Calculated properties

Calculations on PbZnSSe in P3m1 (+3% uniaxial strain along [0001], other dimensions held) with rev-vdW-DF2 (remark: without LO-TO splitting) yield a highest-frequency Γ mode without LO–TO splitting of 266 cm-1.